A vacancy of Hf next to a vacancy of O in monoclinic HfO2 (space group P21/c) (on the O site with 3 Hf neighbours at a mean 2.08 Å, net spin 1 μB at charge -1 and 0 μB at charge -2) was studied in HSE06 (remark: one charge is never the lowest (negative U); the host also self-traps holes; such energies were too low in their lab check), where its vertical emission energy for radiative capture of a hole by the defect in charge state -2 equals 0.23 eV and its optical ionization energy (vertical) for hole detrapping from charge -1 equals 3.14 eV.
The reaction O-H* + ZrCp(NMe2)3 → O-Zr(NMe2)3* + CpH (first ligand exchange) on (101)-oriented alpha-cristobalite SiO2 with a silanol number of 4.9 OH/nm2 (all single silanols) (1.63 nm² cell) was studied in r²SCAN+rVV10, where its zero-point energy correction to the activation barrier from the adsorbed state equals -0.14 eV, its zero-point correction to E_TS − E(separated reactants) equals -0.15 eV and its ΔZPE of adsorption prior to reaction equals 0.00 eV.